Calculated properties

compound; case; method; remark; result
wurtzite AlN with Zn on 12.5% of the cation sites and compensating vacancies on 4.17% of the N sites; stress-free, single Al42Zn6N46 special quasirandom structure, collective polarization reversal through the hexagonal-BN-like intermediate; r2SCAN; "the same calculation in r2SCAN+rVV10 missed its lab check; real films switch at far lower fields"; "intrinsic coercive field for forward switching, from the steepest slope of the energy path 30.9 MV/cm; homogeneous-switching coercive field from the path's steepest slope, backward 29.6 MV/cm"
non-crystalline Si3N4 with 4.3 surface NH2 and 4.3 surface NH per square nanometer; "reaction N-H* + Hf(NEtMe)4 → N-Hf(NEtMe)3* + HNEtMe (Hf(NEtMe)4 = tetrakis(ethylmethylamido)hafnium) at a full inhibitor layer of acetylacetone (enol) (bound by Hacac + NH2* → C5H7O2* + NH3; 3.4 per nm²), 1.16 nm² supercell"; r2SCAN+rVV10; "not checked against measurements; from a constrained structure, not a true saddle; its edge-sharing tetrahedra may be unusually reactive; one patch of a glass that a learned potential made; the slab has a lower form"; "apparent activation energy relative to the separated reactants 6.74 eV; transition-state energy relative to the adsorbed state 7.64 eV; change in transition-state energy on inhibition, inhibited minus uninhibited, most favourable site on each surface 7.51 eV"
amorphous-phase InGaZnO4; "O atom (bonded to 2 In, 1 Ga and 1 Zn; 3.52 Å from the defect) at an O vacancy (charge +2; the missing O was bonded to 2 In and 1 Zn; nearest metals Zn at 2.0 Å, In at 2.1 Å, In at 2.3 Å, Zn at 2.7 Å and Zn at 3.1 Å)"; HSE06 on r2SCAN geometries; "such values missed their lab check; a learned potential made the glass"; ¹⁷O quadrupole coupling constant (C_Q) -2.84 MHz
cyclo[CH(SiCl2)CHCHCHCH]_ads → Cp_ads + SiCl2_ads on the Si-terminated (011) facet of RhSi (MnP prototype, cell axes b < a < c); -; r2SCAN+rVV10//rev-vdW-DF2; not checked against measurements; reaction energy for separately adsorbed reactants and products 0.77 eV
Si0.5Ge0.5(100)-(2×1):H (one H per dimer atom); etch step (*GeH)(*Si)2SiH + HF(g) → (*GeH)(*Si)SiHF + *SiH (HF breaking the Si-Si back bond), reactant geometry at Si: r(Si–H) = 1.49, r(Si–Si) = 2.35 and 2.36, r(Si–Ge) = 2.46 Å, scissile bond 2.36 Å, A_cell = 1.22 nm²; HSE06-D3(BJ)//r2SCAN+rVV10; "not checked against measurements; one random arrangement of the alloy"; "adsorption energy ΔE_ads of the unreacted species (more negative = more strongly bound) -0.20 eV; product energy relative to the separated reactants -0.43 eV"
aluminum–manganese neutral-atom pair in isolation; b = 0 trajectory on the lowest electronic state found, as a function of relative translational energy; scalar-relativistic r2SCAN; not checked against measurements; "minimum approach distance at an energy of 1000 eV 0.4351 angstrom; minimum approach distance at an energy of 3000 eV 0.2866 angstrom"
gas-phase ligand exchange between IrF6 and BH3 to form IrHF5 and BH2F; -; PBE0-D3(BJ)//ωB97X-D3(BJ); "not checked against measurements; DFT didn't confirm the whole path; strong spin-orbit coupling is left out"; transition-state enthalpy at 298 K (relative to the separated reactants, quartet path, step 2 of 2) -30.7 kJ/mol
gas-phase dissociative electron attachment e⁻ + VMe2 → VMe⁻ + CH3; -; B2GP-PLYP-D3(BJ)//ωB97X-D3(BJ); not checked against measurements; thermochemical reaction threshold ΔE(0 K) 1.78 eV
the reaction Al(CH3)2I* → Al(CH3)2* + I* on Cu(111); -; RPBE//rev-vdW-DF2; this method puts whole depositions too far uphill; reaction energy for separately adsorbed reactants and products 0.04 eV
the gas-phase dissociation MgBr(NH2) → Mg(NH2) + Br; -; CCSD(T)//ωB97X-D3(BJ); not checked against measurements; BDE(0 K) 4.23 eV
SiClI* on tetragonal MoSi2(110) (Mo/Si termination); -; optB88-vdW//rev-vdW-DF2; "the same calculation in rev-vdW-DF2 missed its lab check; some starts fell apart, so it may be short-lived"; E_f (vs. HCl(g), SiH4(g), HI(g), H2(g)) -2.95 eV
gaseous Ni(NH2NH)Cl; -; ωB97M-V//ωB97X-D3(BJ); a ground state's spin is unsure; singlet–triplet splitting E(S) − E(T) 6.3 kJ mol⁻¹
gas-phase electron-impact dissociative ionization SbCl3(OH2) + e⁻ → Cl⁺ + SbCl2(OH2) + 2e⁻; -; B2GP-PLYP-D3(BJ)//ωB97X-D3(BJ); not checked against measurements; thermochemical reaction threshold ΔE(0 K) 16.27 eV
the gas-phase dissociative ionization e⁻ + P(NMe2) → P + NMe2⁺ + 2 e⁻; -; CCSD(T)//ωB97X-D3(BJ); "not checked against measurements; spin-contaminated; a ground state's spin is unsure; the ion is taken intact, though it has a lower isomer"; thermochemical reaction threshold ΔE(0 K) 11.71 eV
rearranged form of amorphous SiO2 with F, after replacing 4.1 O per nm² by 2 F each; reaction O(surface) + 2 HF(g) → 2 F(surface) + H2O(g), 1.45 nm² cell; RPBE//r2SCAN+rVV10; "not checked against measurements; a rebuilt layer, which a real surface needn't reach; one patch of a glass that a learned potential made"; "average ΔE of reaction over the coverage range from zero to the present coverage -0.85 eV; mean differential reaction energy over the coverage step from 2.8 per nm² to this coverage -0.79 eV"
loss of one H atom from adsorbed NH2NH to the Ir(111) surface, leaving NHNH* and H*, at a fluorine precoverage of 13.6 atoms per nm²; surface cell area 1.03 nm²; harmonic transition-state theory on r2SCAN+rVV10//rev-vdW-DF2; "the same calculation in rev-vdW-DF2 missed its lab check on clean surfaces' barriers; the barrier may be too high, as the path starts above the reactants' lowest state"; "log10 of the forward rate constant in s⁻¹ at 200 °C 0.4; log10 of the forward rate constant in s⁻¹ at 300 °C 2.7; log10 of the forward rate constant in s⁻¹ at 400 °C 4.3; log10 of the reverse rate constant in s⁻¹ at 300 °C, per site at unit coverages 4.5"
clean TiN(100); "F atom (in C2F3O2; bonded to C; one of 3 alike) of reacted CF3COOH (split into C2F3O2 (on Ti) and H (on N)), surface concentration Γ = 0.86 nm⁻²"; RPBE ΔSCF on r2SCAN+rVV10 geometries; "its lab check passed, but had no case like this; other products may be lower; the hole is probably overscreened in this small cell; a charge-transfer final state, so the main line may lie higher"; E_B(F 1s) (E_F = 0, calibrated to one experimental line) 688.96 eV
Si nitride Si-N bond cleavage by F⁻ (Si(OH)3-NHSiH3 cluster, water as solvent); no further explicit waters, etchant at 1 mol/L, associative path; DLPNO-CCSD(T)/CBS//B3LYP-D4 plus ωB97M-V/SMD solvation; "this method missed its lab check; with so few waters the separated reactants lie too high, so the etchant seems too reactive"; "G(reactant complex) − G(separated reactants) at 25 °C -37.4 kJ mol⁻¹; ΔG_TS1 relative to the sum of the isolated reactants (Si–F bond making, T = 25 °C) -16.8 kJ mol⁻¹; ΔG(separated reactants → intermediate adduct) at 25 °C -52.1 kJ mol⁻¹; Gibbs free energy ΔG at 25 °C of the second transition state, in which the Si–N bond breaks and H is transferred, referenced to infinitely separated reactants 23.9 kJ mol⁻¹; relative Gibbs energy of the post-reaction complex (25 °C, separated reactants as zero) -58.7 kJ mol⁻¹"
Al substituting for Zr paired with an O vacancy at the 180° domain wall on (100) in polar orthorhombic (Pca2₁) ZrO2; with the tetragonal pattern reversed and the polar layers in register, charge +1, defect at (0, 0, 0) and (-0.25, -0.25, 0.25) of the non-polar parent's cell, 3-fold O site, one defect per 51 Å² of wall, wall moving with oxygen crossing the cation plane; PBEsol on r2SCAN+rVV10 geometries; not checked against measurements; domain-wall motion barrier without the defect, for the same wall area 0.086 eV
pseudomorphic Pd/Cu(100); -; r2SCAN+rVV10; "this method missed its lab check on wetting; this method wrongly makes the bulk metal magnetic"; "energy cost per film atom of growing monolayer 1 from strain-free bulk metal (negative when wetting is favoured) -0.04 eV; layer-resolved formation energy per atom, ML 2, relative to unstrained bulk metal 0.21 eV; layer-resolved formation energy per atom, ML 3, relative to unstrained bulk metal 0.18 eV; change in surface energy on adding the first monolayer, relative to the bulk metal -0.11 J/m^2"
bare Mo(110); ordered monolayer of the phosphonic acid C4H11O3P (R-PO(OH)2 → RPO3H* + ½ H2, R = butyl), 3.58 molecules per nm², 1 per cell; rev-vdW-DF2; "this kind of calculation missed its lab check; such tilts were far too large"; θ_tilt of the chains (vs surface normal) 48 deg
bixbyite scandium(III) oxide; diffusion of the Cl_O-V_O complex, path: the lowest for long-range travel, charge +3; PBEsol; not checked against measurements; barrier height for migration 1.95 eV
lone Co atom on a substrate-free pristine 1H-NbS2 single layer; -; r2SCAN+rVV10 on rev-vdW-DF2 geometries; "not checked against measurements; assumes that the spin changes freely; noisy, as this method makes the sheet falsely magnetic"; E_b for penetration through the sheet, from the landing site 2.45 eV
Br atom loss from gas-phase RhCl2Br⁻ to give RhCl2⁻; -; ωB97M-V//ωB97X-D3(BJ); "not checked against measurements; a ground state's spin is unsure"; ΔE of dissociation at 0 K 2.26 eV
amorphous In-Ga oxide (In:Ga = 1:1); "O atom (bonded to 3 In and 1 Ga; 3.54 Å from the defect) at interstitial H (charge -1; as H on metal; nearest metals Ga at 1.6 Å, Ga at 2.0 Å, Ga at 2.8 Å, In at 3.2 Å and In at 3.2 Å)"; r2SCAN; "such values missed their lab check; a learned potential made the glass; usually not the lowest form at this charge"; "¹⁷O quadrupole coupling constant (C_Q) -2.39 MHz; asymmetry parameter of the nuclear quadrupole interaction 0.23"
InP (indium(III) phosphide); substitutional Ga on the P site, total spin moment of 0 μB in the +4 charge state and 1 μB in the +3 charge state, with a metastable structure in the +3 charge state; HISS; "it has rearranged away from the named sites; one charge is never the lowest (negative U); such values missed their lab check"; "vertical emission energy for radiative electron capture at charge state +4 0.99 eV; vertical photoionization energy for electron emission from charge state +3 1.62 eV; vertical optical emission energy, defect to valence band, charge +3 before capture 0.11 eV; vertical hole photoionization energy of the defect in charge state +4 0.74 eV"
AlMe2Cl adsorbed on hydroxylated hexagonal La2O3(0001), with 10.0 OH per nm²; associative (non-dissociative) adsorption at 0.83 nm⁻²; RPBE-D3//r2SCAN+rVV10; "not checked against measurements; one of several forms of this termination; counts from the monomer, though the vapour can be largely dimers; the surface is metastable, as it has a lower form"; ΔE_ads (negative means binding) -2.50 eV
hydroxylated α-Al2O3(0001), with 15.3 bridging OH per nm²; "reaction O-HfCl3* + H2O → O-HfCl2(OH)* + HCl (co-reactant's ligand exchange; following O-H* + HfCl4 → O-HfCl3* + HCl; the grafted Hf is bonded to one O and two OH of the surface), 1.37 nm² cell"; transition-state theory on r2SCAN+rVV10; "this method missed its lab check on barriers; the products lie above the transition state"; "log10(rate/s⁻¹) per free site from the gas at 1 Torr, 100 °C 4.1; log10(rate/s⁻¹) per free site from the gas at 1 Torr, 200 °C 3.9; log10(rate/s⁻¹) per free site from the gas at 1 Torr, 300 °C 3.8; log10(rate/s⁻¹) per free site from the gas at 1 Torr, 400 °C 3.8; log10 k_ads→TS (k in s⁻¹) at 100 °C 4.8; log10 k_ads→TS (k in s⁻¹) at 200 °C 6.7"
fluorinated monoclinic HfO2(-111), with 18.3 F per nm²; reaction Hf* + F* + CF3COOH(g) → Hf(CF3COO)* + HF(g) at a top Hf atom (originally bonded to already come out onto the surface, 6.3 Å from its site, and has 6 F), in a rebuilt form of the surface, 1.31 nm² cell; ωB97M-V//r2SCAN+rVV10; "not checked against measurements; the surface has many rebuilt forms, and lower ones may exist; the surface is metastable, as it has a lower form"; reaction energy of the ligand's uptake -0.14 eV
alpha-gold monoselenide; r2SCAN-relaxed structure, b < c < a; LAK + Boltzmann transport with a constant mean free path; "not checked against measurements; without dispersion, so weakly bound layers or chains may lie too far apart; its Fermi surface is small, so slight doping could change this greatly"; "transverse orbital magnetoresistance Δρ/ρ at Bλ = 100 T nm (averaged over three axes) 1.9 %; transverse orbital magnetoresistance Δρ/ρ at Bλ = 1000 T nm (averaged over three axes) 140 %; longitudinal orbital magnetoresistance Δρ/ρ at Bℓ = 100 T nm, averaged over three axes 0.25 %; longitudinal orbital magnetoresistance Δρ/ρ at Bℓ = 1000 T nm, averaged over three axes 3.5 %"
reaction ScCp2Cl(g) + 11/2 [AlH(CH3)2]2(g) → Al3Sc(s) + 2 AlCp(g) + 5 Al(CH3)3(g) + AlCl(g) + 2 H2(g) + 7 CH4(g); -; r2SCAN+rVV10//rev-vdW-DF2; this method missed its lab check, putting depositions too far uphill; "electronic reaction energy ΔE_r 4.40 eV; reaction Gibbs energy at 200 °C with all gaseous species at partial pressures of 1 bar -1.93 eV; reaction Gibbs energy at 300 °C with all gaseous species at partial pressures of 1 bar -3.24 eV; reaction Gibbs energy at 400 °C with all gaseous species at partial pressures of 1 bar -4.53 eV"
the gas-phase dissociation VCl3(SMe) → VCl2(SMe) + Cl; -; B2GP-PLYP-D3(BJ)//ωB97X-D3(BJ); not checked against measurements; BDE(0 K) 3.78 eV